Calculated properties

When (C2H6)(CH4)(AsClF2)·2HF (P1, no. 1) is calculated with r²SCAN+rVV10, the volumetric mass density is 1.70 g/cm^3 and the crystal binding energy relative to isolated atoms is 3.60 eV/atom.

When CIPS (copper indium thiophosphate) (Cc, no. 9) is calculated with HSE06, the calculated minimum direct energy gap is 2.69 eV.

We ran r²SCAN on the Ru3RhSi4(321) surface (Im-3m, no. 229) and found that its surface energy is 1.32 J m-2.

When Cu4ZnS5 (P3m1) is calculated with r²SCAN, the V/N is 17.4 A^3/atom.

When CsSn2I5 (C2/m, no. 12) is calculated with r²SCAN+rVV10, the formation enthalpy is -0.83 eV/atom.

We ran HSE06 on Al2WO6 (P42/mnm, no. 136) (temperature: 300) and found that its HSE06 lattice thermal conductivity κ_lat in the c direction at 300 K from the phonon Boltzmann equation is 11.53 W/mK.

When Cu4Si2SeS5 (Cm) is calculated with r²SCAN, the magnetic moment is 0.00 μB per atom.

We ran r²SCAN on Hf3GeO8 (I-42m, no. 121) and found that its volumetric mass density is 9.42 g/cm^3, its energy relative to the most stable decomposition products is 12 meV atom⁻¹ and its crystal binding energy relative to isolated atoms is 7.11 eV/atom.

When Ca3FeN3 (P63/m, no. 176) is calculated with HSE06, the calculated Eg is 0.44 eV.

When BaYAlTiO6 (Cm, no. 8) is calculated with DD-RSH-CAM with spin-orbit coupling, the calculated difference between the lowest direct and fundamental band gaps (E_dir − Eg) in DD-RSH-CAM is 0.00 eV.

We ran r²SCAN+rVV10 on Sr(NH3)2Te (C2/c, no. 15) and found that its V/N is 13.5 A^3/atom.

We ran r²SCAN on L12 Fe3Ga (Pm-3m) and found that its maximum magnetic moment on an individual atom is 2.60 Bohr magnetons, its magnetization is 1.75 T, its magnitude of the spin polarization at the Fermi level is 48 % and its energy gain of the FM state over the most stable alternative spin configuration is 155 meV per magnetic atom. Experimentally, Fe3Ga (Fm-3m) has an ordered moment of 1.5 μB (for Fe, 298 K, site A).

We ran r²SCAN+rVV10 on CuNOF4 (Cc, no. 9) and found that its formation enthalpy is -1.17 eV/atom.

When zinc-blende BeS (F-43m) is calculated with evGW0, the calculated Eg is 5.03 eV. In the lab, it shows a band gap of 5.5 eV.

When Ca3Ta2N4 (P-3m1, no. 164) is calculated with PBEsol, the V/N is 13.8 A^3/atom.

When LiCu2TaS4 (P-42m) (temperature: 300) is calculated with Boltzmann equation in the hybrid HSE06, the direction-averaged lattice thermal conductivity κ_lat at 300 K from the HSE06 phonon BTE is 4.28 W/mK, the smallest eigenvalue of κ_lat (HSE06, phonon BTE, T = 300 K) is 1.92 W/mK, the κph anisotropy ratio (max/min, 300 K, HSE06-BTE) is 2.84, the average phonon linewidth as a percentage of frequency at 300 K from a BTE calculation at the HSE06 level is 4.07 % and the κC/(κP + κC) at 300 K (phonon BTE, HSE06) is 2.75 %.

We ran PBEsol on Ti2GaB (P63/mmc) and found that its volumetric mass density is 5.09 g/cm^3, its energy relative to the most stable decomposition products is 283 meV atom⁻¹ and its DOS(EF) is 0.65 per eV per atom.

We ran r²SCAN on Li2Ti3Sb3 (P63/mcm) and found that its formation enthalpy is -0.51 eV/atom.

We ran Meep, on r²SCAN with the gap of HSE06 on Ba4CaTiNb2O12 (R-3m) and found that its wire-grid polarizer extinction ratio at 193 nm is 48.3 dB and its wire-grid transmittance T at λ = 193 nm is 28 %.

When HfRu2P2 (Pnma, no. 62) (temperature: 300) is calculated with Boltzmann equation in PET-OMat, on a structure that the potential relaxed and DFT didn't, the proportion of lattice thermal conductivity due to interband phonon tunnelling at 300 K (Boltzmann transport, machine-learned interatomic potential) is 3.33 %, the MLIP-BTE ratio of four-phonon to total scattering for heat-conducting modes at T = 300 K is 2.9 %, the Λ50 at 300 K (phonon BTE, MLIP) is 59.5 nm, the κ_lat (a axis, 300 K, MLIP-BTE) is 6.48 W/mK, the b-axis lattice thermal conductivity at 300 K (machine-learned interatomic potential, phonon BTE) is 5.70 W/mK and the lattice thermal conductivity along the c axis at 300 K (BTE, MLIP) is 5.19 W/mK.

We ran r²SCAN on Na3YSi6O15 (C2/m, no. 12) and found that its K0 is 72 GPa.

When Mg3NbN3F (R3m, no. 160) is calculated with r²SCAN (remark: the magnetic order is undecided), the maximum magnetic moment on an individual atom is 0.28 Bohr magnetons, the magnetization is 0.00 T, the magnitude of the spin polarization at the Fermi level is 0.00 % and the energy gain of the FM state over the most stable alternative spin configuration is -4 meV per magnetic atom.

When Co2Fe4TeSe5 (P-6m2, no. 187) is calculated with Meep, on r²SCAN, the wire-grid polarizer extinction ratio at 193 nm is 24.6 dB and the wire-grid transmittance T at λ = 193 nm is 28 %.

When Sr3PbHf4Ge4O20 (C2) is calculated with Boltzmann equation in the hybrid HSE06, the κC/(κP + κC) at 300 K (phonon BTE, HSE06) is 36.31 %, the κph anisotropy ratio (max/min, 300 K, HSE06-BTE) is 1.23, the smallest eigenvalue of κ_lat (HSE06, phonon BTE, T = 300 K) is 1.42 W/mK, the mean relative phonon linewidth at 300 K (HSE06) is 3.7 % and the direction-averaged lattice thermal conductivity κ_lat at 300 K from the HSE06 phonon BTE is 1.55 W/mK.